DFT results

NbV₂ intermetallic (P6₃/mmc) | r²SCAN | volume: 15.1 Å³ per atom